Simulation summary

When silicon at the zirconium position adjacent to silicon at the zirconium position in monoclinic zirconium(IV) oxide (space group P21/c) (charge +1, C1 symmetry) is calculated with HSE06 at r2SCAN's lattice, the average Si–O bond length over 4 neighbors, defect's Si with the shorter nearest-O distance, 72-site supercell, single k-point is 1.643 angstrom and the ⟨d(Si–O)⟩ over 3 neighbours for the defect's Si with the longer nearest O separation (72-site supercell, one k-point) is 1.788 angstrom.
When silicon at the zinc position adjacent to silver at the zinc position in zinc monoxide (ZnO) (charge +2, C1 symmetry) is calculated with RPBE at r2SCAN's lattice, the mean separation of the defect's silicon atom from 4 neighbouring oxygen atoms is 1.664 angstrom.
We ran RPBE at r2SCAN's lattice on silicon at the yttrium position in bixbyite yttrium sesquioxide (charge +2, C1 but nearly C2 symmetry) and found that its mean separation of the defect's silicon atom from 4 neighbouring oxygen atoms is 1.696 angstrom.